crystal	space group	functional	E_f [eV atom⁻¹]
Hf1 N4 Zr2	Cmcm	DFT-r2SCAN	-1.8
Mo6 Na2 S3 Se3	P31m	r2SCAN+rVV10	-0.8